DFT (r2SCAN) run on orthorhombic vanadium chromium arsenide (VCrAs2) (space group Pmc21), P_As center (next to 2 As, 2 Cr and 4 V), P doping level: 25% (remark: doubtful: the average over energy may be far from the value at the Fermi level itself, and can even change the other way) finished: average DOS within approximately ±0.4 eV of the Fermi level = 0.728 states/eV per atom